According to r2SCAN+rVV10, the reaction O-InMe2* + glycol → O-InMe(OCH2CH2OH)* + CH4 (co-reactant's ligand exchange; following O-H* + InMe3 → O-InMe2* + CH4; the grafted In is bonded to one O and one OH of the surface) on α-cristobalite SiO<sub>2</sub>(101) surface with 4.9 single silanol groups/nm² (1.63 nm² surface cell) has a vacuum-referenced highest occupied level of the unreacted slab of -6.59 eV, a lowest unoccupied eigenvalue of the slab prior to the step (E<sub>vac</sub> = 0) of -1.40 eV and an outward dipole moment of the cell at the transition state relative to the unreacted surface of 0.45 e Å.
At the r2SCAN+rVV10 level, the etch step (*N)2(*NH)Si(OCH3) + H2O(g) → (*N)2(*NH)Si(OH) + CH3OH(g) (H2O replacing OCH3) on (0001) face of beta-Si<sub>3</sub>N<sub>4</sub> carrying 6.0 NH<sub>2</sub> and 6.0 NH groups per square nanometer (1.50 nm² supercell) shows a vacuum-aligned HOMO level of the starting slab of -4.30 eV, a vacuum-referenced lowest unoccupied eigenvalue of the slab prior to the step of -0.53 eV and an outward dipole moment of the cell at the TS relative to the unreacted surface of -0.02 e Å.